First-principles data

| Crystal | Symmetry | System | Method | Remark | Result |
|---|---|---|---|---|---|
| h-BN | P63/mmc | -1.5% biaxial strain in the (0001) plane | rev-vdW-DF2 | - | effective mass of electrons 0.52 m0 |
| Mn₂STe | P6̄m2, hexagonal | shear strain of +3.6% between the [112̄0] and [0001] directions | HSE06 | - | largest atomic spin magnetic moment 4.347 Bohr magnetons |
| CdO₂Sn | P2₁/m, monoclinic | same cell size and shape as SnZnO₂ | PBE+rVV10L | doubtful: the gap is so narrow that the bands may be crossed or inverted | computed Eg 0.1 eV |
| Zn2SeTe | Pm | -1.5% biaxial strain in the (001) plane | r2SCAN | - | effective mass of electrons 0.12 m0 |